First-principles data

According to DFT-r2SCAN, HfMnAs (Pnma) has a formation enthalpy of -0.76 eV atom⁻¹.